| compound | space group | method | result |
|---|---|---|---|
| Cd2P6O17 | P21/c | r²SCAN shifted to the HSE06 gap | onset of direct absorption at 1 per μm 7.12 eV; theoretical onset above band gap 0.67 eV; onset of direct absorption at 10 per μm 8.09 eV; direct absorption at 589 nm 0.00 per μm; efficiency of an ideal solar cell 0.5 μm thick by direct absorption 0.0 % |
| monoclinic Sr3Au4P2 | C2/m, no. 12 | DFT-r2SCAN | mean Bader charge (Sr) 1.48 e; mean Bader charge (Au) -0.71 e; mean Bader charge (P) -0.80 e |